Calculated properties

With HISS, we obtain for V_O near the a-La₂O₃/a-HfO₂ interface (d = 4.1 Å from interface 2 into a-HfO₂, local coordination 3 × Hf) (remark: one site in one model; the glass itself may hold the carrier; the same calculation in HSE06 missed its lab check) a transition level above valence band of amorphous La2O3 (0/-2) of 4.80 eV.
With r2SCAN meta-GGA, we obtain for interstitial O near the interface of amorphous La2O3 on amorphous SiO2 (1.8 Å into the amorphous La2O3 from interface 1, bonded to 4 La at charge +2, bonded to 4 La at charge -2) (remark: one site in one model; a metastable level in HSE06; the defect moves or rebonds away from this site; not converged with the cell's size; the same calculation in HSE06 missed its lab check) a transition level above valence band of amorphous La2O3 (+1/0) of 0.22 eV.